DFT results

At the DFT (r2SCAN) level, P on La's site in rhombohedral LaAlO3 (R-3c) shows a closest phosphorus–oxygen distance, charge state +2 of 1.50 Å, a phosphorus displacement from the lattice site in the +2 charge state of 1.03 Å, a closest phosphorus–oxygen distance, charge state 0 of 1.68 Å and a phosphorus displacement from the lattice site in the 0 charge state of 0.90 Å.

According to DD-RSH-CAM, an interstitial phosphorus atom in Al2MgO4 spinel (Fd-3m) (remark: this charge state isn't settled) has a closest phosphorus–oxygen distance, charge state +3 of 1.58 Å, a closest phosphorus–oxygen distance, charge state 0 of 1.59 Å and a closest phosphorus–oxygen distance, charge state -1 of 1.67 Å.

According to DFT (r2SCAN), a phosphorus-for-oxygen substitution in C-type Dy2O3 has a closest phosphorus–oxygen distance, charge state +7 of 1.53 Å and a phosphorus displacement from the lattice site in the +7 charge state of 1.95 Å.